DFT results

We ran RPBE ΔSCF on r2SCAN+rVV10 geometries on a surface Al atom (bonded to 8 Al, and to N of the adsorbate; 0.1 Å above the adsorbate-free surface's top heavy atom; one of 2 alike) beside intact adsorbed NO on bare Al(111) (coverage 0.91 per nm²) (remark: its lab check passed, but had no case like this; at best metastable, as a reacted form is lower) and found that its binding energy of the Al 2p3/2 photoemission line (zero at the Fermi level, calibrated using one measured line) is 72.77 eV and its XPS chemical shift of Al 2p3/2 from the substrate component is 0.13 eV.
When a surface Al atom (bonded to 5 O; 2.4 Å below the adsorbate-free surface's top heavy atom) beside intact adsorbed ZnEt2 on clean amorphous Al2O3 (at a coverage of 0.90/nm²) is calculated with PBEsol ΔSCF on r2SCAN+rVV10 geometries (remark: its lab check passed, but had no case like this; one small patch, and a learned potential made the glass; its calibration, in a metal, may not carry over; at best metastable, as a reacted form is lower; a bond of the surface opens), the BE(Al 2p3/2) relative to E_vac of the surface prior to adsorption (single-line experimental calibration) is 80.23 eV.
We ran HSE06 ΔSCF on r2SCAN+rVV10 geometries on a surface Al atom (bonded to 3 N, and to F of the adsorbate; 0.2 Å below the adsorbate-free surface's top heavy atom; one of 2 alike) beside intact adsorbed hexafluoroacetylacetone (enol) on clean AlN(10-10) slab (at a coverage of 1.08/nm²) (remark: its lab check passed, but had no case like this; its calibration, in a metal, may not carry over; at best metastable, as a reacted form is lower) and found that its BE(Al 2p3/2) relative to E_vac of the surface prior to adsorption (single-line experimental calibration) is 78.24 eV.
We ran r2SCAN ΔSCF on r2SCAN+rVV10 geometries on an Al atom (in C2H6Al; bonded to H and C, and to 2 O of the surface) of the adsorbed product of the step O-AlEt2* → O-AlHEt* + CH2=CH2 (earlier: AlEt3 monomer binds at O-H and loses Et as C2H6) on α-cristobalite SiO2(101) slab with single (Q3) silanols at a coverage of 4.9 nm⁻² (at a coverage of 0.61/nm²) (remark: its lab check passed, but had no case like this; its calibration, in a metal, may not carry over; the product may have lower forms) and found that its BE(Al 2p3/2) relative to E_vac of the surface prior to adsorption (single-line experimental calibration) is 79.20 eV.